Simulation summary

Crystal & Space group & Case & Theory & Remark & Result \\
\hline
V_O with added N near the a-Al$_{2}$O$_{3}$/a-InGaZn$_{4}$O$_{7}$ interface & - & 0.2 Å into the a-Al$_{2}$O$_{3}$ from interface 1 & r2SCAN & one site in one model; a nearby site is lower; a lower state of another sort isn't counted; not checked against measurements & binding energy of N relative to a free N atom (positive if bound), charge state +1 before and after binding 3.91 eV \\
CH$_{3}$CH(CH$_{2}$)CH$_{3}$ adsorbate on Al$_{3}$Ta(110), Al-terminated & - & - & rev-vdW-DF2 & - & Bader charge on the adsorbate (net) -0.74 e; ΔΦ upon adsorption (1 adsorbate per 1.4 nm²) 0.18 eV; highest unscaled harmonic adsorbate frequency ω$_{max}$ 2995 cm-1 \\
DB_Si (Ge2Si back-bond configuration) near the Si$_{0.75}$Ge$_{0.25}$(001)/SiO$_{2}$/HfO$_{2}$ interface (Si$_{0.75}$Ge$_{0.25}$ at the in-plane lattice constant of Si) & - & 0.6 Å into the Si0.75Ge0.25 from interface 4, the lower (001) face of Si0.75Ge0.25 against SiO2, total charge 0, reaction: Si• + NH3 → Si-NH2 + H & r²SCAN+rVV10 + transition-state theory with a kT/h prefactor & one path at one site in one model; the bonds that change differ from those named; the released atom ends up bonded, not free; not checked against measurements & order of magnitude, log10(k/s⁻¹), of the forward rate with zero-point vibrational energy correction at 125 °C 0.2; order of magnitude, log10(k/s⁻¹), of the forward rate with zero-point vibrational energy correction at 400 °C 5.6; log10 of the backward rate constant in s⁻¹, including ZPE correction, at 125 °C 8.2; log10 of the backward rate constant in s⁻¹, including ZPE correction, at 400 °C 10.4 \\
restructured amorphous Al$_{2}$O$_{3}$ surface bearing OH groups following uptake of 0.9 HF per nm² & - & 1.11 nm² surface cell & r²SCAN+rVV10 & a rebuilt layer, which a real surface needn't reach; one patch of a glass that a learned potential made & E$_{VBM}$ − E$_{vac}$ for the upper half of the slab -5.93 eV; vacuum-referenced CBM projected on the upper half of the slab -1.68 eV \\
a-InGaZnO (In:Ga:Zn = 1:2:1) & - & O atom (bonded to 3 In and 1 Ga; 2.76 Å from the defect) at interstitial H (charge +1; as a hydroxyl; nearest metals Ga at 2.4 Å, Zn at 2.7 Å, In at 2.7 Å, Ga at 2.8 Å and In at 3.0 Å) & r2SCAN & not checked against measurements; a learned potential made the glass; without the cell's charged background, about 0.2 eV higher per unit of positive charge; with the core hole its sign may differ & initial-state O 1s core-level shift (CLS) from the mean O binding energy in the defect-free film 0.49 eV; initial-state O 1s core-level shift (CLS) from the same atom's binding energy in the pristine structure 0.10 eV \\
Ni$_{3}$Si & Pm$\bar{3}$m & superlattice intrinsic stacking fault on (111), one half-crystal displaced by 1/3[$\bar{1}$$\bar{1}$2] relative to the other & r2SCAN & this method missed its lab check & fault energy per unit area 418 mJ/m² \\
O-vacancy defect with 2 added H near the interface of amorphous SiO$_{2}$ on amorphous InGaZnO$_{4}$, model 2 & - & 0.5 Å into the a-InGaZnO$_{4}$ from interface 1 & HISS & one site in one model; the glass itself may hold the carrier; the passivant doesn't stay bonded at the defect; a nearby site is lower; a lower state of another sort isn't counted; includes a wider rearrangement of the stack; an unsure charge correction; the same calculation in HSE06 missed its lab check & E(+4/+2) − E$_{V}$, with E$_{V}$ of amorphous InGaZnO$_{4}$ 2.71 eV \\
the gas-phase dissociative electron attachment e⁻ + TiCp(OH)2 → Ti(OH)2 + Cp⁻ & - & - & B2GP-PLYP-D3(BJ)//ωB97X-D3(BJ) & not checked against measurements & thermochemical reaction threshold ΔE(0 K) 2.22 eV \\
a-Si$_{3}$N$_{4}$ surface bearing 4.3 NH$_{2}$ groups and 4.3 NH groups per nm² & - & reaction N-H* + MoO2Cl2 → N-MoO2Cl* + HCl at a full inhibitor layer of CF3C2H4SH (bound by CF3C2H4SH + NH2* → C3H4SF3* + NH3; 3.4 per nm²), less one molecule per cell,, A = 1.16 nm², P = 10 Pa & transition-state theory on rev-vdW-DF2//r²SCAN+rVV10 & not checked against measurements; its edge-sharing tetrahedra may be unusually reactive; one patch of a glass that a learned potential made; the reference layer relaxed to a lower form; the slab has a lower form; with estimated vibrations & −k$_{B}$ d ln k$_{des}$/d(1/T) of the gaseous product at 400 °C 0.44 eV; log10 of the desorption rate constant of the gaseous product in s⁻¹ at 400 °C 12.7 \\
monoclinic (P21/c) Hf$_{0.5}$Zr$_{0.5}$O$_{2}$ with La on 6.25% and Sc on 6.25% of cation sites and compensating vacancies on 3.12% of O sites & - & fully relaxed, single Hf$_{14}$Zr$_{14}$La$_{2}$Sc$_{2}$O$_{62}$ SQS & r2SCAN & not checked against measurements & calculated band gap E$_{g}$ (counting any defect levels) 4.37 eV \\
*CHCHCHCO → *CHCHCHC + *O over Cu(111) & - & - & optB88-vdW//rev-vdW-DF2 & not checked against measurements & reaction energy at infinite separation of the adsorbed species 0.64 eV \\
gas-phase dissociative electron attachment e⁻ + InCl2(OPh) → InCl(OPh) + Cl⁻ & - & - & r²SCAN-D4//ωB97X-D3(BJ) & not checked against measurements & thermochemical reaction threshold ΔE(0 K) -0.03 eV \\
Zr in place of one Ru atom 2.1 Å below the Ru(0001) surface & - & - & rev-vdW-DF2 & this method missed its lab check on pure metals & E$_{f}$(Zr_Ru) with respect to solid Zr and Ru -0.69 eV; seg. energy (ref. like site at depth 4.2 Å, negative favors this site) -0.45 eV \\
amorphous In-Ga-O with In:Ga = 1:1 & - & In atom (bonded to 5 O; 2.80 Å from the defect) at interstitial H (charge -1; as H on metal; nearest metals In at 1.8 Å, Ga at 2.7 Å, In at 2.8 Å, Ga at 2.9 Å and Ga at 3.1 Å) & r2SCAN & such values missed their lab check, which had only other elements; a learned potential made the glass; usually not the lowest form at this charge & ¹¹⁵In quadrupolar coupling constant C_Q 260 MHz; EFG asymmetry parameter η 0.84 \\
AlAs & F$\bar{4}$3m & slip by 1/2[1-10] on (111), shuffle plane, 2% in-plane biaxial tension & LDA on r²SCAN geometries & not checked against measurements & unstable stacking fault energy γ$_{usf}$ with relaxation only normal to the slip plane 1129 mJ/m² \\
wurtzite Al$_{0.83}$Sc$_{0.17}$N doped with 4.17% Gd on the cation sites & - & no applied stress, one quasirandom Al$_{38}$Sc$_{8}$Gd$_{2}$N$_{48}$ supercell, single-domain homogeneous reversal by way of the h-BN-type structure & HSE06 on r²SCAN+rVV10 geometries & 4f levels left out & calculated band gap E$_{g}$ (at the transition state) 3.31 eV \\
amorphous In-Ga-Zn oxide (In:Ga:Zn = 1:3:2) & - & Ga atom (bonded to 4 O; 3.76 Å from the defect) at interstitial H (charge -1; as a hydroxyl; nearest metals Ga at 2.4 Å, Zn at 2.7 Å, Ga at 2.9 Å, In at 3.1 Å and In at 3.2 Å) & r2SCAN & such values missed their lab check; a learned potential made the glass; metals trap two of the electrons, and in HSE06 such forms are almost never as stable as charge +1; includes a lasting rearrangement of the glass & quadrupole interaction constant C_Q of the ⁷¹Ga nucleus -13.1 MHz; EFG asymmetry parameter η 0.88 \\
gaseous ethylene (C2H4) & - & C atom (bonded to 2 H and C; one of 2 alike), isolated-molecule calculation & r²SCAN ΔSCF on r²SCAN+rVV10 geometries & - & C 1s XPS binding energy on the vacuum scale with single-line experimental calibration 290.83 eV; ΔBE(C 1s) vs. gas-phase CH$_{4}$ (reference C bonded to 4 H) -0.01 eV; C 1s initial-state shift vs. C bound to 4 H in CH$_{4}$(g) 0.60 eV; C 1s core-level shift minus its initial-state part, relative to C bonded to 4 H in gas-phase CH$_{4}$ -0.61 eV \\
amorphous InGaZnO4 of low density (5.24 g/cm³) & - & O atom (bonded to 2 In and 1 Ga at 1.84 to 2.09 Å), defect-free, quenched sample 6 & r2SCAN & such values missed their lab check; a learned potential made the glass & electric quadrupole coupling constant C_Q of the O-17 nucleus 2.78 MHz; EFG asymmetry parameter η 0.33 \\
wz-AlN:Ga,Lu with 8.33% Ga and 8.33% Lu as percentages of all cation sites & - & cell and ions relaxed to zero stress, one Al$_{40}$Ga$_{4}$Lu$_{4}$N$_{48}$ SQS cell, single ferroelectric domain & r2SCAN & not checked against measurements & piezoelectric coefficient e$_{33}$ 1.50 C m⁻²; piezoelectric coefficient e$_{31}$ -0.57 C m⁻²; piezoelectric coefficient e$_{15}$ -0.31 C m⁻²; piezoelectric stress constant e$_{31}$,f of a clamped thin film -1.06 C m⁻² \\
bixbyite In2O3 & Ia-3 & interstitial F next to interstitial H, in its lowest form at each charge & HSEsol & the supercell may bias an open shell's anisotropy; not checked against measurements & minimum dE_f/dε over defect orientations for biaxial tensile strain in the (001) plane, q = +1, E$_{F}$ at the VBM -195 meV/%; largest (most positive) strain derivative of the formation energy among defect orientations, (001) biaxial tension, charge state +1, Fermi level at the valence band maximum -56 meV/%; dE_f/dε for uniaxial stress ∥ [110] (ε > 0 in tension, q = +1, E$_{F}$ = E$_{VBM}$, min. over orientations) -77 meV/%; formation energy change per unit tensile strain under [110] uniaxial stress, highest value over orientations, q = +1, E$_{F}$ at the valence band maximum 10 meV/% \\
gas-phase reaction MoCl5 + SiF(OH)(OSiH3)2 → Mo(OSiF(OSiH3)2)Cl4 + HCl & - & second reactant: a molecular model of a silanol beside a fluoride; surface modeled: silica & transition-state theory with Eckart tunneling on PBE0-D3(BJ)//ωB97X-D3(BJ) & not checked against measurements & log10 of the bimolecular rate constant in cm³/(molecule·s) at 100 °C (high-pressure limit) -17.8; log10 of the bimolecular rate constant in cm³/(molecule·s) at 200 °C (high-pressure limit) -17.7; log10 of the bimolecular rate constant in cm³/(molecule·s) at 300 °C (high-pressure limit) -17.6; log10 of the bimolecular rate constant in cm³/(molecule·s) at 400 °C (high-pressure limit) -17.5 \\
near-interfacial oxygen vacancy in the Si$_{4}$O$_{5}$N$_{2}$/Si(001) system & - & 4.7 Å into the amorphous Si4O5N2 from interface 1, total charge 0, reaction: among the atoms of Si-Si + H2O, a step that breaks O-H and forms Si-H & HISS & one path at one site in one model; may include a change elsewhere in the stack; not checked against measurements & total-energy change from initial to final state -3.71 eV \\
amorphous SiO$_{2}$ with 4.1 OH/nm² & - & band of the umbrella of CH3 bonded to Si (2 modes per cell) at the reacting site after the step O-H* + SiMe3Cl → O-SiMe2Cl* + CH4, cell area 1.5 nm² & PBEsol & such values missed their lab check in r2SCAN+rVV10; one small patch, and a learned potential made the glass; the product may have lower forms & mean harmonic wavenumber weighted by IR intensity 1222 cm-1 \\
bcc W(100) after random deposition of 8.1 N atoms/nm² and subsequent annealing & - & sample-averaged (N = 2), 161 Å² surface area per cell & PBEsol + spin-orbit coupling + Boltzmann transport & the same calculation in r2SCAN missed its lab check; the bare face reconstructs in this cell & complement of the specularity parameter, 1 - p (0 for specular scattering) 0.760; resistivity size-effect coefficient per surface, Δρ × t, thick-film limit 15.36 μΩ cm nm \\
the asymmetric 21.8° grain boundary (1 -5 3)/(1 -17 5) (Σ21) in fcc Rh & - & - & LAK + Landauer transport & the same calculation in r2SCAN missed its lab check & area-specific resistance 0.327 fΩ m²; electron reflection coefficient R (mean), (1 $\bar{5}$ 3) side incidence 43.4 %; electron reflection coefficient R (mean), (1 $\bar{1}$7 5) side incidence 43.9 %; Landauer conductance per unit cross-sectional area 1.334 ×10¹⁵ S/m² \\
gas-phase reaction [SbI3]2 → 2 SbI3 & - & - & CCSD(T)//PBE0-D3(BJ) & not checked against measurements; the dimer is a loose pair & dissociation enthalpy at 298 K 33.9 kJ/mol \\
SiH3SiH2 adsorbed on Si-terminated tetragonal MoSi2(112) precovered with 12.1 O per nm² & - & 1.24 nm² cell & RPBE//rev-vdW-DF2 & the same calculation in rev-vdW-DF2 missed its lab check on clean surfaces; the surface itself rearranges; the layer has a lower arrangement that the search missed; may include a further rebuilding of the surface & ΔE$_{form}$ (ref. SiH$_{4}$(g) and H$_{2}$(g)) 0.47 eV; change in adsorption energy relative to the clean surface (positive = weaker binding) 0.84 eV \\
bcc V & - & single-crystalline, (001) top surface, in-plane current with I ⟂ [100], specularity parameter p = 0 at all surfaces & r²SCAN + a Boltzmann size-effect model & the mean free path is too short for Boltzmann transport to be reliable & thin-film resistivity at 295 K and 5 nm thickness 33.4 μΩ-cm; thin-film resistivity at 295 K and 10 nm thickness 31.3 μΩ-cm; thin-film resistivity at 295 K and 20 nm thickness 30.4 μΩ-cm \\
zinc blende Al$_{0.67}$Sc$_{0.33}$N doped with Si on 6.25% of cation sites, charge-compensated by cation vacancies on 2.08% of cation sites & - & fully relaxed, single Al$_{28}$Sc$_{16}$Si$_{3}$N$_{48}$ SQS & r²SCAN+rVV10 & - & unit-cell volume per cation site 23.13 Å^3 \\
the gas-phase reaction Ru(C2H5)Cp(CO) + cyclo[NHSiH2NHSiH2] → RuH(cyclo[NSiH2NHSiH2])(C2H5)Cp(CO) & - & second reactant: a molecular model of a silazane ring of two Si; surface modeled: silicon nitride & ωB97X-D3(BJ) & - & Hirshfeld partial charge on the Ru atom of the first reactant 0.29 e \\
unsupported (111) nanosheet comprising 5 cationic layers of m-HfO$_{2}$ (P21/c) & - & double-sided H$_{2}$O adsorption, 2 per side per 49 Å² cell & one-shot HSE06 on r²SCAN+rVV10 orbitals and geometries & this method missed its lab check; sensitive to the arrangement of H; the k-mesh can miss a band edge & ionisation energy from the bulk band edge (mean of both faces) 7.60 eV \\